We ran r2SCAN+U on ZnMnF4 in P2_1/c, #14 and found that its average on-site harmonic force constant for zinc is 170 N/m, its average on-site harmonic force constant for manganese is 167 N/m and its average on-site harmonic force constant for fluorine is 100 N/m. We ran r²SCAN on Ag2MnSnS4 in I-42m and found that its average on-site harmonic force constant for silver is 45 N/m, its average on-site harmonic force constant for manganese is 100 N/m, its average on-site harmonic force constant for tin is 212 N/m and its average on-site harmonic force constant for sulfur is 123 N/m. We ran r²SCAN on K2RhF6 in P-3m1, #164 and found that its average on-site harmonic force constant for potassium is 32 N/m, its average on-site harmonic force constant for rhodium is 768 N/m and its average on-site harmonic force constant for fluorine is 118 N/m. We ran r2SCAN+U on MgMn2GaO6 in P1, #1 and found that its average on-site harmonic force constant for magnesium is 175 N/m, its average on-site harmonic force constant for manganese is 363 N/m, its average on-site harmonic force constant for gallium is 265 N/m and its average on-site harmonic force constant for oxygen is 213 N/m. We ran r²SCAN on elpasolite-type Rb2NaAlF6 and found that its average on-site harmonic force constant for rubidium is 54 N/m, its average on-site harmonic force constant for sodium is 57 N/m, its average on-site harmonic force constant for aluminum is 379 N/m and its average on-site harmonic force constant for fluorine is 116 N/m. When elpasolite Cs2NaYF6 in Fm-3m, #225 is calculated with r²SCAN, the average on-site harmonic force constant for cesium is 39 N/m, the average on-site harmonic force constant for sodium is 51 N/m, the average on-site harmonic force constant for yttrium is 293 N/m and the average on-site harmonic force constant for fluorine is 73 N/m. When ZnCoF4 in P21/c is calculated with r2SCAN+U, the average on-site harmonic force constant for zinc is 175 N/m, the average on-site harmonic force constant for cobalt is 209 N/m and the average on-site harmonic force constant for fluorine is 113 N/m. We ran r2SCAN+rVV10 on Ge3AsP2 in C2/m, #12 and found that its average on-site harmonic force constant for germanium is 204 N/m, its average on-site harmonic force constant for arsenic is 152 N/m and its average on-site harmonic force constant for phosphorus is 167 N/m. When Ba2CaSeO6 in Fm-3m, #225 is calculated with r²SCAN, the average on-site harmonic force constant for barium is 111 N/m, the average on-site harmonic force constant for calcium is 160 N/m, the average on-site harmonic force constant for selenium is 611 N/m and the average on-site harmonic force constant for oxygen is 189 N/m. We ran r²SCAN on Al2(HPO3)3 in P6_3/m, #176 and found that its average on-site harmonic force constant for aluminum is 329 N/m, its average on-site harmonic force constant for hydrogen is 163 N/m, its average on-site harmonic force constant for phosphorus is 1025 N/m and its average on-site harmonic force constant for oxygen is 394 N/m. When HfS2 in R-3m, #166 is calculated with r2SCAN+rVV10, the average on-site harmonic force constant for hafnium is 189 N/m and the average on-site harmonic force constant for sulfur is 139 N/m. When TiF4 in P2_1/c, #14 is calculated with r2SCAN+rVV10, the average on-site harmonic force constant for titanium is 535 N/m and the average on-site harmonic force constant for fluorine is 163 N/m.